DFT results

Cu₂TiN₂ [P3̄m1] | r²SCAN+SOC | DOS within ~0.2 eV of EF 0.184 states/eV per atom
CoPt2Pd [P4/mmm] | PBEsol+SOC | DOS within ~0.2 eV of EF 1.101 states/eV per atom | largest atomic spin magnetic moment 1.899 μB | highest atom-resolved orbital moment mL in absolute value 0.056 μB
MnCo2Ga3 [P4/mmm] | HSEsol (remark: doubtful: the run may have ended in a false, metastable or unconverged electronic or spin state) | DOS within ~0.2 eV of EF 0.246 states/eV per atom | spin polarization near EF -21.09 % | largest atomic spin magnetic moment 3.587 μB
L12 PtCu₃, (110) biaxial strain, ε = +2% | LDA | DOS within ~0.2 eV of EF 0.448 states/eV per atom